Crystal  Space group  Case  Functional  Remark  Calculated band gap [eV]
BiFeO3  P4mm  +1.2% uniaxial strain along [110]  B3PW91  doubtful: the step to a band edge, which was taken from another method's bands, may not hold here  3.5
tetragonal As1 Cu3 Te4  I-42m  under +4.5% shear between [110] and [001]  HSE12s  -  0.0
trigonal Fe4 Hf1 Zr1  P-3m1  at the lattice parameters of HfTiFe4  DFT (PBEsol)  -  0.0
orthorhombic Cr1 Si6 V2  C222  -  TPSS  -  0.0